Computed values

Formula  System  Functional  Remark  Result
alpha-GaN  iron–vacancy defect pair (Fe_Ga–V_N), total magnetic moment 4 μB for q = +2 and 5 μB for q = +1  HSE06  from an extrapolated curve; such barriers missed their lab check, and real ones can be far lower  classical barrier for electron capture at charge state +2 (configuration-coordinate diagram) 0.52 eV
Ge on Mo's site in amorphous MoN  mean over sites  r2SCAN  not checked against measurements; a learned potential made the glass  substitutional defect formation energy (bulk Ge and bulk Mo reservoirs) 2.28 eV